DFT results

Task: estimate the r2SCAN+U result for BaNd2MnO5 (I4/mcm) (remark: 4f moments left out).
Answer: net magnetic moment μ 0.00 μB per atom

Task: estimate the r2SCAN+rVV10 result for Rb2HgGe (C2/m).
Answer: net magnetic moment μ 0.00 μB per atom